Simulation summary

r2SCAN+rVV10 gives the reaction Ge2H6(g) → Ge2H5* + H* (dissociative adsorption) at the two atoms of one dimer (bare Ge and bare Ge) on clean Si(001)-(2×1) (2.36 nm² cell) a zero-point correction to the activation barrier (from the adsorbed state) of -0.06 eV, a zero-point correction to the transition-state energy (relative to the separated reactants) of -0.06 eV, a zero-point correction to the adsorption energy before reaction of 0.00 eV and a zero-point correction to the reaction energy (from the separated reactants to the product) of 0.01 eV. r2SCAN+rVV10 gives the reaction GeH2(g) + H* → GeH3* (insertion in a surface bond) at a surface Si atom on H-covered Si(111) (1.15 nm² cell) a zero-point correction to the activation barrier (from the adsorbed state) of -0.05 eV, a zero-point correction to the transition-state energy (relative to the separated reactants) of 0.05 eV, a zero-point correction to the adsorption energy before reaction of 0.10 eV and a zero-point correction to the reaction energy (from the separated reactants to the product) of 0.13 eV. r2SCAN+rVV10 predicts that the etch step (*O)SiF3 + HF(g) → *OH + SiF4(g) (HF breaking the last Si-O back bond; once the site has reacted with 2 HF) on amorphous SiO2 (4.1 OH/nm²) (at a site where one Si atom starts bonded to F at 1.57, F at 1.57, F at 1.57, O at 1.59 Å, 1.45 nm² cell) (remark: one patch of a glass that a learned potential made; one site of one small amorphous model; the surface is metastable, as it has a lower form) has a zero-point correction to the activation barrier (from the adsorbed state) of -0.07 eV, a zero-point correction to the transition-state energy (relative to the separated reactants) of 0.01 eV, a zero-point correction to the adsorption energy before reaction of 0.08 eV and a zero-point correction to the reaction energy (from the separated reactants to the separated products) of 0.07 eV. r2SCAN+rVV10 gives the reaction GaCl3(g) → GaCl2* + Cl* (dissociative adsorption) at the two atoms of one dimer (bare Ge and bare Ge) on otherwise chlorine-terminated Ge(001) 2x1 surface (2.56 nm² cell) (remark: the saddle covers only a later part of the step) a zero-point correction to the activation barrier (from the start of the path) of 0.00 eV and a zero-point correction to the transition-state energy (relative to the separated reactants) of 0.03 eV. r2SCAN+rVV10 gives the reaction GeH4(g) → GeH3* + H* (dissociative adsorption) at the two atoms of one dimer (bare Si and bare Si) on clean Si(001)-2×1, with one C atom just under the site (2.36 nm² cell) a zero-point correction to the activation barrier (from the adsorbed state) of -0.01 eV, a zero-point correction to the transition-state energy (relative to the separated reactants) of 0.00 eV, a zero-point correction to the adsorption energy before reaction of 0.01 eV and a zero-point correction to the reaction energy (from the separated reactants to the product) of 0.06 eV. r2SCAN+rVV10 predicts that the reaction MoO2Cl2 → MoOCl2* + O* (dissociative adsorption) on uncovered Al(111) surface (1.10 nm² cell) (remark: a structure isn't fully relaxed; other bonds change too; the saddle covers only a later part of the step) has a zero-point correction to the activation barrier (from the start of the path) of -0.02 eV. r2SCAN+rVV10 gives the reaction N-AlCl2* + N2H4 → N-AlCl(NHNH2)* + HCl (co-reactant's ligand exchange; following N-H* + AlCl3 → N-AlCl2* + HCl; the grafted Al is bonded to one N and two NH2 of the surface) on AlN(10-10) with NH2 on every surface Al and H on every surface N, one per atom (0.93 nm² cell) a zero-point correction to the activation barrier (from the adsorbed state) of 0.03 eV, a zero-point correction to the transition-state energy (relative to the separated reactants) of 0.10 eV, a zero-point correction to the adsorption energy before reaction of 0.07 eV and a zero-point correction to the reaction energy (from the separated reactants to the separated products) of -0.13 eV. r2SCAN+rVV10 gives the etch step HCl(g) → Cl (on 1 Si) + H (on 1 N) (HCl splitting its H-Cl bond, starting over Si and N) on bare β-Si3N4(10-10) (1.32 nm² cell) a zero-point correction to the activation barrier (from the adsorbed state) of -0.01 eV, a zero-point correction to the transition-state energy (relative to the separated reactants) of 0.05 eV and a zero-point correction to the adsorption energy before reaction of 0.06 eV.